Calculated properties

* yavapaiite-type SrGeP₂O₈ (space group #12): r2SCAN calculated band gap 5.23 eV
* trigonal CdSnS (space group #156), +2.4% biaxial strain parallel to (0001), zero out-of-plane strain: mTASK calculated band gap 0.00 eV
* Ti7Co (space group Im-3m): HISS calculated band gap 0.00 eV
* rhombohedral Nb₄W₂CoNi (space group #166), -1% isotropic strain within the (0001) plane: r2SCAN calculated band gap 0.00 eV
* orthorhombic CoNi₃Ge₂Si₂ (space group #38): HSE06 calculated band gap 0.00 eV
* cubic ReTe₂ (rhenium ditelluride) (space group #205): r²SCAN+rVV10 calculated band gap 0.00 eV
* trigonal NbSi₇C₈ (space group #156): HSE06 calculated band gap 0.00 eV
* rhombohedral KBe₂BO₃Br₂ (space group #155): HSE06@PBE calculated band gap 6.02 eV
* triclinic In₁₂C₂P₃N (space group #1), +1.2% isotropic strain within the (001) plane: r2SCAN calculated band gap 0.00 eV
* monoclinic NbSn₃S₅Se₃ (space group #8), pressurized to 2 GPa: HSE06 calculated band gap 0.00 eV
* trigonal Sn₂TiS₃Te₃ (space group #156): HSE12 calculated band gap 0.00 eV
* Cu3PSSe3 (space group Cm): PBEsol (remark: doubtful: the gap is so narrow that the bands may be crossed or inverted) calculated band gap 0.13 eV
* monoclinic Se (selenium) (space group #4): HSEsol calculated band gap 0.95 eV [measured: Se (grey (trigonal), P3121): band gap = 1.8 eV]
* orthorhombic Sr₂Al₂Se₅ (space group #46): GW (G₀W₀@r²SCAN) calculated band gap 1.39 eV
* triclinic KAlSeS (space group #2), P1̄-ordered, unlike-pair fraction 71%: HSE06 calculated band gap 4.09 eV
* triclinic MgSb₄O₈ (space group #2), keeping the MgBi₄O₈ lattice: HSE06 calculated band gap 2.51 eV